Computed values

Calculations on monoclinic MoRu (100) (space group C2, monoclinic) (10.5 Å slab) with DFT (r2SCAN) yield a mean NN distance of 2.565 angstrom, a slab thickness d between the centres of the outermost atoms of 9.175 angstrom and a minimum distance between any two atoms of 2.481 angstrom.
With DFT (PBEsol), we obtain for orthorhombic GdTiO3 (001) (space group Pnma, orthorhombic) (10.7 Å slab) a mean NN distance of 2.007 angstrom, a slab thickness d between the centres of the outermost atoms of 9.701 angstrom and a minimum distance between any two atoms of 1.810 angstrom.
With DFT (r2SCAN), we obtain for tetragonal CaZn4Al2 (101) (space group I4/mmm, tetragonal) (8.2 Å slab) a mean NN distance of 2.626 angstrom, a slab thickness d between the centres of the outermost atoms of 6.661 angstrom and a minimum distance between any two atoms of 2.438 angstrom.
With DFT (PBEsol), we obtain for orthorhombic MnAl2Ge (001) (space group Cmcm, orthorhombic) (3.9 Å slab) a mean NN distance of 2.462 angstrom, a slab thickness d between the centres of the outermost atoms of 2.602 angstrom and a minimum distance between any two atoms of 2.379 angstrom.
With HSE06+D3, we obtain for a 2D sheet of rhombohedral SrCdAsI (space group R-3m, rhombohedral) (2 layers thick) a mean NN distance of 2.981 angstrom, an out-of-plane distance between the outermost atoms of 26.12 angstrom and an average layer-to-layer distance of 14.89 angstrom.
Calculations on a (101) slab of TiBi2 (approximately 9 Å thick, with Sb on the outermost Bi sites) with DFT (PBEsol) yield a mean NN distance of 2.806 angstrom, an out-of-plane distance between the outermost atoms of 7.122 angstrom and a separation between a replacement atom and the closest atom in the rest of the thin film of 2.772 angstrom.
Calculations on trigonal SrCoSeO6 (11-20) (space group P312, trigonal) (9.7 Å slab) with DFT (r2SCAN) yield a mean NN distance of 1.826 angstrom, a slab thickness d between the centres of the outermost atoms of 9.317 angstrom and a minimum distance between any two atoms of 1.632 angstrom.
Calculations on orthorhombic Pb2HgF6 (001) (space group Immm, orthorhombic) (12.2 Å slab) with hybrid DFT (HSE06) yield a mean NN distance of 2.349 angstrom, a slab thickness d between the centres of the outermost atoms of 9.880 angstrom and a minimum distance between any two atoms of 2.281 angstrom.
Calculations on monoclinic Zr2Ti2C3 (010) (space group C2/m, monoclinic) (4.8 Å slab) with DFT (r2SCAN) yield a mean NN distance of 2.098 angstrom, a slab thickness d between the centres of the outermost atoms of 3.094 angstrom and a minimum distance between any two atoms of 2.000 angstrom.
Calculations on the (100) surface of Fe3Al2B2 (space group Cmmm) (5.8 Å film) with DFT (PBEsol) yield a mean NN distance of 2.093 angstrom.
With hybrid DFT (HSE06), we obtain for hexagonal Cd3SSe2 (10-10) (space group P63mc, hexagonal) (7.3 Å slab) a mean NN distance of 2.540 angstrom, a slab thickness d between the centres of the outermost atoms of 5.538 angstrom and a minimum distance between any two atoms of 2.424 angstrom.
With DFT (r2SCAN), we obtain for rhombohedral Pt2Ag3 (10-11) (space group R-3m, rhombohedral) (7.2 Å slab) a mean NN distance of 2.735 angstrom, a slab thickness d between the centres of the outermost atoms of 5.971 angstrom and a minimum distance between any two atoms of 2.635 angstrom.
Calculations on orthorhombic VMo (010) (space group Pmmn, orthorhombic) (13.0 Å slab) with DFT (r2SCAN) yield a mean NN distance of 2.589 angstrom, a slab thickness d between the centres of the outermost atoms of 10.86 angstrom and a minimum distance between any two atoms of 2.550 angstrom.
Calculations on monoclinic La2Si2O7 (110) (space group C2/m, monoclinic) (17.0 Å slab) with hybrid DFT (HSE06) yield a mean NN distance of 1.762 angstrom, a slab thickness d between the centres of the outermost atoms of 15.48 angstrom and a minimum distance between any two atoms of 1.613 angstrom.
With DFT (PBEsol), we obtain for a (001) slab of GeTe2 (approximately 12 Å thick, with Se on the outermost Te sites) a mean NN distance of 2.539 angstrom, an out-of-plane distance between the outermost atoms of 9.295 angstrom and a separation between a replacement atom and the closest atom in the rest of the thin film of 2.385 angstrom.
Calculations on trigonal MgLa3Al2 (10-10) (space group P-3m1, trigonal) (9.3 Å slab) with DFT (r2SCAN) yield a mean NN distance of 3.231 angstrom, a slab thickness d between the centres of the outermost atoms of 7.662 angstrom and a minimum distance between any two atoms of 3.157 angstrom.